ordered Zr$_{0.75}$Ti$_{0.25}$Se$_{2}$ (space group Pmm2, orthorhombic), nanosheet, layer number N = 1
functional: PBE+D3(BJ)
E$_{form}$: -1.1 eV per atom

rhombohedral BiFeO3 (space group R3c), neutral Fe vacancy, 30-atom cell, from the pure elements
functional: DFT (PBEsol)
remark: doubtful: it includes the strain energy of another functional's geometry
energy of formation: 2.9 eV